Relaxed structures from a DFT study of interstitial H at the Frank partial of vacancy type in Si (Fd-3m)

They can include metastable forms and reference structures, such as a clean host or a free molecule. Learned potentials proposed many of the starting structures, and made any amorphous part.

The defect in the dipole's cell (HSi616, charge +1), relaxed in r2SCAN:
617
Lattice="21.269 -20.057 -2.2998 19.0102 20.057 1.6686 0 0 15.3992" pbc="T T T"
Si 34.042 -6.049 -0.588
Si 34.052 -3.651 -0.61
Si 29.581 -3.14 -0.601
Si 36.287 -2.788 -0.622
Si 31.875 -7.076 -0.534
Si 23 -13.385 -0.36
Si 23.028 -11.034 -0.364
Si 29.718 -10.607 -0.44
Si 25.257 -10.164 -0.392
Si 25.286 -7.805 -0.39
Si 20.733 -7.3 -0.354
Si 27.477 -6.802 -0.426
Si 27.506 -4.424 -0.41
Si 22.921 -4.217 -0.355
Si 18.594 -1.136 -0.365
Si 18.446 -17.276 -0.339
Si 20.718 -16.523 -0.347
Si 20.745 -14.173 -0.341
Si 16.188 -13.321 -0.303
Si 16.199 -10.959 -0.294
Si 18.481 -10.342 -0.328
Si 18.494 -8.023 -0.335
Si 14.018 -6.881 -0.294
Si 20.722 -4.993 -0.349
Si 14.034 -4.547 -0.329
Si 16.34 -4.17 -0.343
Si 22.75 -1.937 -0.288
Si 11.76 -9.713 -0.196
Si 11.729 -7.326 -0.164
Si 24.858 -1.118 -0.213
Si 7.359 -6.052 -0.086
Si 24.831 1.149 -0.119
Si 7.393 -3.635 -0.044
Si 9.662 -2.886 -0.048
Si 2.823 -0.382 0.042
Si 27.108 1.389 0.035
Si 7.314 0.437 0.13
Si 9.549 -0.349 0.241
Si 30.735 0.366 1.072
Si 32.969 -0.424 1.187
Si 30.737 -3.885 1.327
Si 32.915 -2.862 1.309
Si 13.179 -1.368 1.277
Si 39.708 -0.38 1.302
Si 37.462 0.397 1.278
Si 30.72 -6.32 1.374
Si 15.457 -1.138 1.435
Si 30.623 2.91 1.367
Si 32.892 3.658 1.364
Si 32.924 6.078 1.406
Si 26.373 -13.258 1.538
Si 26.399 -10.882 1.527
Si 28.579 -9.883 1.488
Si 28.616 -7.493 1.484
Si 24.122 -7.138 1.542
Si 26.308 -3.858 1.536
Si 15.428 1.127 1.531
Si 28.552 7.359 1.486
Si 28.522 9.746 1.517
Si 21.868 -17.287 1.575
Si 24.125 -16.49 1.569
Si 17.322 -14.123 1.613
Si 24.145 -14.127 1.561
Si 19.6 -13.422 1.589
Si 19.624 -11.083 1.591
Si 21.878 -10.316 1.566
Si 15.11 -10.094 1.638
Si 21.895 -7.984 1.565
Si 15.106 -7.75 1.626
Si 17.395 -7.242 1.593
Si 17.415 -4.945 1.583
Si 24.12 -4.811 1.557
Si 19.632 -4.227 1.579
Si 12.965 -3.655 1.595
Si 19.605 -1.921 1.57
Si 21.747 -1.149 1.633
Si 17.534 1.95 1.606
Si 26.247 4.572 1.646
Si 26.264 6.906 1.612
Si 21.801 10.359 1.649
Si 24.081 10.982 1.614
Si 24.095 13.343 1.623
Si 12.836 -10.645 1.71
Si 26.068 -1.571 1.716
Si 21.694 1.151 1.682
Si 17.357 4.229 1.68
Si 23.944 4.187 1.661
Si 12.774 4.42 1.74
Si 19.556 5.007 1.67
Si 19.547 7.313 1.676
Si 14.992 7.807 1.715
Si 21.785 8.041 1.655
Si 15.025 10.167 1.716
Si 17.252 11.043 1.686
Si 17.283 13.395 1.683
Si 19.538 14.187 1.662
Si 19.567 16.537 1.668
Si 21.84 17.291 1.66
Si 8.414 -6.995 1.822
Si 10.658 -6.368 1.785
Si 10.662 -3.95 1.835
Si 23.835 1.916 1.785
Si 12.804 6.798 1.755
Si 10.571 10.581 1.776
Si 3.979 -3.552 1.91
Si 6.249 -2.803 1.898
Si 3.998 2.798 1.944
Si 10.694 3.144 1.933
Si 6.233 3.657 1.936
Si 6.243 6.05 1.912
Si 8.422 7.047 1.881
Si 6.198 -0.39 2.029
Si 27.681 0.137 2.016
Si 3.962 0.406 1.979
Si 10.567 0.678 2.223
Si 29.715 -0.667 2.938
Si 12.605 -0.12 3.144
Si 34.087 0.407 3.138
Si 34.051 -3.65 3.236
Si 29.587 -3.135 3.241
Si 36.285 -2.787 3.227
Si 36.323 -0.393 3.189
Si 31.863 -7.05 3.297
Si 34.039 -6.046 3.262
Si 34.036 2.822 3.27
Si 36.306 3.57 3.26
Si 29.621 3.978 3.331
Si 31.869 7.024 3.346
Si 29.717 -10.599 3.405
Si 27.479 -6.794 3.419
Si 27.51 -4.416 3.433
Si 16.454 -1.901 3.381
Si 29.625 6.398 3.382
Si 18.447 -17.275 3.508
Si 20.719 -16.522 3.502
Si 20.746 -14.172 3.508
Si 23.001 -13.383 3.489
Si 16.189 -13.32 3.545
Si 23.03 -11.032 3.485
Si 18.482 -10.341 3.521
Si 25.258 -10.16 3.457
Si 18.496 -8.022 3.514
Si 25.29 -7.8 3.457
Si 20.735 -7.298 3.494
Si 20.726 -4.992 3.499
Si 14.034 -4.547 3.521
Si 16.339 -4.17 3.507
Si 22.926 -4.215 3.491
Si 18.596 -1.136 3.487
Si 18.538 1.163 3.534
Si 14.22 1.582 3.451
Si 25.174 7.777 3.54
Si 25.172 10.12 3.53
Si 27.444 10.675 3.458
Si 16.2 -10.958 3.554
Si 14.018 -6.88 3.556
Si 22.751 -1.936 3.562
Si 24.859 -1.113 3.637
Si 20.678 1.937 3.595
Si 27.318 3.681 3.571
Si 13.974 3.868 3.639
Si 20.649 4.243 3.591
Si 16.162 4.821 3.615
Si 22.866 4.962 3.585
Si 16.16 7.148 3.631
Si 22.886 7.261 3.576
Si 18.385 7.996 3.606
Si 18.404 10.328 3.606
Si 13.884 10.886 3.647
Si 20.657 11.099 3.579
Si 13.912 13.264 3.636
Si 20.684 13.438 3.582
Si 16.139 14.137 3.611
Si 22.96 14.142 3.557
Si 16.16 16.5 3.603
Si 18.417 17.3 3.595
Si 11.76 -9.712 3.652
Si 11.729 -7.325 3.685
Si 24.83 1.152 3.73
Si 11.669 7.487 3.695
Si 11.709 9.875 3.694
Si 7.359 -6.053 3.764
Si 7.393 -3.635 3.806
Si 9.662 -2.887 3.802
Si 9.563 6.318 3.804
Si 2.824 -0.382 3.891
Si 0.578 0.393 3.866
Si 27.108 1.392 3.88
Si 7.368 2.872 3.864
Si 9.55 3.888 3.852
Si 7.314 0.437 3.98
Si 9.549 -0.35 4.091
Si 30.739 0.368 4.913
Si 32.972 -0.424 5.036
Si 13.178 -1.368 5.126
Si 37.466 0.397 5.123
Si 30.719 -6.317 5.222
Si 30.735 -3.88 5.173
Si 32.915 -2.861 5.157
Si 39.71 -0.38 5.151
Si 30.624 2.913 5.21
Si 32.893 3.659 5.211
Si 28.579 -9.882 5.335
Si 28.616 -7.491 5.329
Si 15.456 -1.138 5.284
Si 32.924 6.078 5.254
Si 28.551 7.361 5.328
Si 21.867 -17.287 5.424
Si 24.124 -16.489 5.418
Si 24.145 -14.126 5.411
Si 19.602 -13.421 5.437
Si 26.373 -13.257 5.387
Si 19.626 -11.082 5.44
Si 26.399 -10.881 5.376
Si 21.88 -10.315 5.414
Si 21.897 -7.982 5.414
Si 17.396 -7.241 5.441
Si 24.123 -7.137 5.389
Si 17.416 -4.944 5.432
Si 24.121 -4.809 5.406
Si 19.634 -4.226 5.427
Si 26.309 -3.856 5.38
Si 12.965 -3.656 5.444
Si 19.61 -1.921 5.422
Si 15.429 1.127 5.381
Si 28.522 9.747 5.363
Si 17.325 -14.12 5.461
Si 15.111 -10.092 5.487
Si 15.107 -7.748 5.475
Si 21.753 -1.149 5.486
Si 21.686 1.151 5.529
Si 17.535 1.95 5.456
Si 17.357 4.229 5.529
Si 23.942 4.189 5.511
Si 26.244 4.581 5.488
Si 19.556 5.007 5.52
Si 26.263 6.913 5.458
Si 19.547 7.313 5.526
Si 21.785 8.04 5.504
Si 21.801 10.359 5.499
Si 17.253 11.043 5.536
Si 24.081 10.981 5.464
Si 24.095 13.342 5.473
Si 17.283 13.395 5.532
Si 19.538 14.187 5.511
Si 19.566 16.536 5.518
Si 21.839 17.291 5.51
Si 12.837 -10.641 5.559
Si 10.658 -6.369 5.635
Si 26.071 -1.568 5.566
Si 23.826 1.918 5.629
Si 12.775 4.418 5.59
Si 12.806 6.794 5.605
Si 14.993 7.807 5.565
Si 15.026 10.167 5.566
Si 10.566 10.599 5.62
Si 8.414 -6.996 5.672
Si 10.662 -3.951 5.685
Si 6.249 -2.803 5.748
Si 8.421 7.053 5.729
Si 3.979 -3.553 5.759
Si 3.961 0.406 5.829
Si 3.998 2.8 5.793
Si 10.695 3.142 5.783
Si 6.234 3.659 5.785
Si 6.243 6.053 5.76
Si 6.197 -0.391 5.879
Si 27.678 0.146 5.862
Si 10.567 0.677 6.073
Si 29.715 -0.651 6.782
Si 36.333 -0.394 7.036
Si 12.605 -0.12 6.994
Si 34.102 0.407 6.98
Si 31.869 -7.066 7.134
Si 34.041 -6.048 7.112
Si 34.05 -3.65 7.084
Si 29.578 -3.128 7.087
Si 36.286 -2.788 7.077
Si 34.042 2.824 7.116
Si 36.311 3.572 7.107
Si 29.718 -10.605 7.25
Si 16.451 -1.901 7.229
Si 29.618 4 7.163
Si 29.624 6.414 7.227
Si 31.871 7.029 7.193
Si 23.001 -13.384 7.338
Si 23.029 -11.032 7.334
Si 25.257 -10.162 7.306
Si 25.287 -7.802 7.306
Si 20.736 -7.297 7.343
Si 27.478 -6.799 7.265
Si 20.726 -4.99 7.349
Si 27.507 -4.419 7.278
Si 22.927 -4.215 7.34
Si 18.593 -1.135 7.334
Si 14.221 1.582 7.301
Si 27.445 10.673 7.308
Si 18.446 -17.275 7.358
Si 20.719 -16.522 7.352
Si 20.745 -14.172 7.358
Si 16.196 -13.312 7.395
Si 16.203 -10.952 7.404
Si 18.485 -10.338 7.37
Si 18.497 -8.02 7.363
Si 14.018 -6.881 7.406
Si 14.034 -4.547 7.371
Si 16.34 -4.17 7.356
Si 22.761 -1.935 7.416
Si 18.538 1.164 7.385
Si 20.679 1.938 7.446
Si 27.314 3.706 7.416
Si 20.649 4.244 7.441
Si 22.866 4.965 7.435
Si 22.886 7.263 7.426
Si 25.175 7.776 7.391
Si 25.172 10.12 7.381
Si 20.657 11.099 7.429
Si 20.684 13.437 7.431
Si 22.96 14.141 7.407
Si 18.417 17.3 7.445
Si 11.761 -9.713 7.502
Si 11.729 -7.325 7.535
Si 24.874 -1.116 7.495
Si 13.975 3.867 7.49
Si 16.162 4.82 7.465
Si 16.16 7.147 7.481
Si 11.668 7.489 7.541
Si 18.385 7.996 7.456
Si 11.707 9.878 7.534
Si 18.404 10.328 7.456
Si 13.884 10.886 7.496
Si 13.911 13.264 7.483
Si 16.138 14.137 7.46
Si 16.159 16.5 7.452
Si 7.359 -6.053 7.614
Si 24.809 1.151 7.576
Si 7.393 -3.636 7.656
Si 9.662 -2.887 7.652
Si 2.823 -0.382 7.741
Si 0.577 0.393 7.716
Si 27.079 1.424 7.701
Si 7.369 2.872 7.713
Si 9.55 3.888 7.7
Si 9.563 6.319 7.65
Si 7.314 0.437 7.829
Si 9.549 -0.35 7.941
Si 30.812 0.473 8.674
Si 32.996 -0.418 8.885
Si 30.758 -3.921 8.981
Si 32.921 -2.861 9.012
Si 13.178 -1.368 8.977
Si 39.709 -0.379 9.002
Si 37.464 0.398 8.976
Si 30.644 2.98 9.044
Si 30.727 -6.355 9.066
Si 15.456 -1.138 9.134
Si 32.916 3.682 9.058
Si 32.932 6.095 9.103
Si 26.372 -13.263 9.236
Si 26.396 -10.888 9.224
Si 28.579 -9.896 9.181
Si 28.611 -7.509 9.173
Si 24.122 -7.14 9.238
Si 26.312 -3.866 9.226
Si 15.429 1.127 9.231
Si 28.552 7.359 9.181
Si 28.522 9.746 9.215
Si 21.866 -17.288 9.274
Si 24.124 -16.491 9.268
Si 17.325 -14.118 9.312
Si 24.143 -14.129 9.26
Si 19.602 -13.421 9.288
Si 19.625 -11.081 9.29
Si 21.879 -10.316 9.264
Si 15.112 -10.092 9.337
Si 21.894 -7.983 9.263
Si 15.107 -7.748 9.325
Si 17.397 -7.241 9.292
Si 17.416 -4.944 9.282
Si 24.117 -4.81 9.256
Si 19.634 -4.226 9.277
Si 12.966 -3.656 9.294
Si 19.605 -1.92 9.268
Si 21.747 -1.147 9.331
Si 17.535 1.95 9.306
Si 26.246 4.58 9.347
Si 26.263 6.913 9.313
Si 21.801 10.359 9.349
Si 24.081 10.981 9.314
Si 24.095 13.342 9.323
Si 12.837 -10.64 9.41
Si 26.086 -1.575 9.432
Si 21.688 1.153 9.382
Si 17.357 4.229 9.38
Si 23.943 4.193 9.361
Si 12.775 4.419 9.439
Si 19.556 5.007 9.37
Si 19.547 7.313 9.376
Si 14.992 7.807 9.414
Si 21.786 8.041 9.355
Si 15.025 10.167 9.415
Si 17.253 11.043 9.385
Si 17.283 13.395 9.381
Si 19.538 14.186 9.361
Si 19.567 16.537 9.367
Si 21.84 17.291 9.359
Si 8.414 -6.996 9.522
Si 10.658 -6.369 9.485
Si 10.662 -3.95 9.535
Si 23.828 1.923 9.484
Si 12.804 6.797 9.453
Si 10.569 10.587 9.465
Si 3.979 -3.553 9.609
Si 6.249 -2.803 9.598
Si 3.998 2.799 9.643
Si 10.694 3.143 9.632
Si 6.233 3.657 9.634
Si 6.243 6.051 9.608
Si 8.422 7.049 9.576
Si 6.198 -0.39 9.728
Si 27.621 0.219 9.691
Si 3.961 0.406 9.678
Si 10.567 0.678 9.922
Si 29.733 -0.202 10.594
Si 12.605 -0.12 10.844
Si 34.096 0.417 10.84
Si 34.057 -3.653 10.936
Si 36.289 -2.786 10.927
H 29.518 -1.861 10.902
Si 36.328 -0.392 10.89
Si 31.872 -7.064 10.996
Si 34.043 -6.05 10.962
Si 29.588 -3.537 10.974
Si 34.039 2.833 10.972
Si 36.311 3.574 10.959
Si 29.624 3.989 11.035
Si 31.873 7.029 11.046
Si 29.716 -10.602 11.104
Si 27.452 -6.884 11.12
Si 27.43 -4.529 11.144
Si 16.452 -1.901 11.08
Si 29.625 6.408 11.083
Si 18.444 -17.276 11.21
Si 20.717 -16.526 11.202
Si 20.742 -14.177 11.209
Si 22.996 -13.394 11.189
Si 16.195 -13.314 11.246
Si 23.019 -11.045 11.185
Si 18.485 -10.338 11.221
Si 25.246 -10.188 11.157
Si 18.497 -8.02 11.214
Si 25.261 -7.838 11.159
Si 20.736 -7.297 11.194
Si 20.725 -4.991 11.199
Si 14.034 -4.547 11.221
Si 16.34 -4.17 11.206
Si 22.926 -4.214 11.191
Si 18.594 -1.135 11.185
Si 18.538 1.164 11.236
Si 14.221 1.583 11.151
Si 25.174 7.777 11.244
Si 25.172 10.121 11.231
Si 27.446 10.673 11.159
Si 16.203 -10.953 11.255
Si 14.019 -6.881 11.256
Si 22.749 -1.934 11.26
Si 24.858 -1.111 11.337
Si 20.679 1.938 11.299
Si 27.316 3.697 11.277
Si 13.974 3.868 11.339
Si 20.649 4.244 11.292
Si 16.162 4.821 11.315
Si 22.866 4.965 11.287
Si 16.159 7.148 11.331
Si 22.886 7.263 11.277
Si 18.385 7.996 11.306
Si 18.404 10.328 11.305
Si 13.884 10.885 11.345
Si 20.657 11.099 11.279
Si 13.913 13.262 11.333
Si 20.684 13.438 11.281
Si 16.139 14.137 11.31
Si 22.961 14.141 11.256
Si 16.161 16.5 11.301
Si 18.418 17.3 11.295
Si 11.761 -9.713 11.353
Si 11.729 -7.325 11.385
Si 24.81 1.155 11.434
Si 11.668 7.489 11.391
Si 11.707 9.878 11.385
Si 7.359 -6.053 11.464
Si 7.393 -3.636 11.506
Si 9.662 -2.887 11.501
Si 9.562 6.32 11.501
Si 2.823 -0.382 11.591
Si 0.577 0.393 11.566
Si 27.085 1.413 11.601
Si 7.368 2.873 11.563
Si 9.55 3.889 11.551
Si 7.314 0.437 11.679
Si 9.549 -0.35 11.79
Si 32.981 -0.417 12.738
Si 30.775 0.454 12.686
Si 13.178 -1.368 12.826
Si 37.463 0.397 12.828
Si 30.733 -6.375 12.938
Si 30.773 -3.95 12.938
Si 32.922 -2.862 12.855
Si 39.709 -0.38 12.852
Si 30.636 2.967 12.935
Si 32.909 3.678 12.918
Si 28.579 -9.899 13.04
Si 28.611 -7.513 13.041
Si 15.456 -1.138 12.984
Si 32.93 6.092 12.956
Si 28.553 7.359 13.035
Si 21.866 -17.288 13.125
Si 24.124 -16.492 13.118
Si 24.143 -14.13 13.111
Si 19.6 -13.423 13.139
Si 26.372 -13.264 13.089
Si 19.623 -11.084 13.141
Si 26.395 -10.889 13.078
Si 21.877 -10.319 13.116
Si 21.891 -7.986 13.116
Si 17.396 -7.242 13.142
Si 24.117 -7.146 13.093
Si 17.416 -4.944 13.132
Si 24.109 -4.818 13.109
Si 19.634 -4.226 13.128
Si 26.296 -3.871 13.099
Si 12.966 -3.655 13.144
Si 19.606 -1.92 13.119
Si 15.428 1.127 13.081
Si 28.523 9.746 13.066
Si 17.323 -14.122 13.163
Si 15.111 -10.093 13.188
Si 15.107 -7.749 13.175
Si 21.748 -1.148 13.182
Si 21.689 1.152 13.233
Si 17.535 1.95 13.157
Si 17.357 4.229 13.229
Si 23.943 4.192 13.212
Si 26.247 4.581 13.201
Si 19.556 5.007 13.22
Si 26.263 6.914 13.164
Si 19.547 7.314 13.226
Si 21.785 8.041 13.205
Si 21.801 10.359 13.199
Si 17.253 11.042 13.235
Si 24.081 10.981 13.165
Si 24.095 13.343 13.173
Si 17.283 13.394 13.231
Si 19.538 14.186 13.211
Si 19.567 16.537 13.217
Si 21.84 17.291 13.209
Si 12.837 -10.641 13.261
Si 10.658 -6.369 13.335
Si 26.064 -1.579 13.262
Si 23.829 1.923 13.342
Si 12.775 4.42 13.289
Si 12.804 6.797 13.304
Si 14.992 7.807 13.264
Si 15.025 10.166 13.265
Si 10.569 10.588 13.318
Si 8.414 -6.996 13.372
Si 10.662 -3.95 13.385
Si 6.249 -2.803 13.448
Si 8.421 7.05 13.428
Si 3.979 -3.552 13.459
Si 3.961 0.406 13.528
Si 3.998 2.799 13.493
Si 10.694 3.143 13.482
Si 6.233 3.658 13.484
Si 6.243 6.051 13.46
Si 6.198 -0.39 13.578
Si 27.671 0.132 13.567
Si 10.567 0.678 13.772
Si 29.708 -0.661 14.484
Si 36.326 -0.394 14.74
Si 12.605 -0.12 14.694
Si 34.092 0.409 14.694
Si 34.039 2.825 14.824
Si 36.309 3.571 14.811
Si 16.452 -1.901 14.929
Si 29.619 3.994 14.897
Si 29.625 6.409 14.937
Si 31.871 7.028 14.899
Si 14.22 1.583 15.001
Si 27.446 10.673 15.009
Si 18.539 1.164 15.085
Si 20.68 1.938 15.149
Si 27.317 3.68 15.122
Si 20.65 4.243 15.141
Si 22.867 4.965 15.137
Si 22.887 7.262 15.127
Si 25.174 7.777 15.094
Si 25.172 10.121 15.082
Si 20.657 11.099 15.129
Si 20.684 13.438 15.131
Si 22.96 14.142 15.106
Si 18.418 17.3 15.145
Si 13.974 3.868 15.189
Si 16.162 4.821 15.164
Si 16.159 7.148 15.181
Si 11.668 7.489 15.242
Si 18.385 7.996 15.156
Si 11.707 9.878 15.238
Si 18.404 10.328 15.155
Si 13.884 10.885 15.195
Si 13.913 13.262 15.185
Si 16.139 14.137 15.16
Si 16.161 16.5 15.152
Si 0.577 0.392 15.417
Si 7.368 2.873 15.413
Si 9.55 3.889 15.401
Si 9.562 6.32 15.352
